First-principles data

Task: estimate the r2SCAN+rVV10 result for a pseudomorphic Mo overlayer on Rh(111).
Answer: lower principal misfit strain (positive if stretched) (against its own bcc (110)) -14.8 %, higher principal misfit strain (positive if stretched) (against its own bcc (110)) 4.4 % and biaxial misfit strain (positive if stretched) (against fcc (111) at the same volume per atom) -4.3 %